First-principles data

compound	space group	case	functional	ρ_calc [g/cc]	cohesion energy [eV per atom]
LaY4BiO10	P21/c	no spin	r2SCAN+rVV10	6.17	6.58